Computed values

crystal; case; method; d_min(N-Ir) at the N solute [angstrom]; atoms-in-molecules (AIM) charge of the N solute atom [e]; N solute Voronoi volume [Å^3]
N at the Σ9 (114)[1-10] symmetric tilt grain boundary in fcc Ir; most stable site, one solute atom per 1.25 nm²; r²SCAN; 2.02; -0.94; 10.8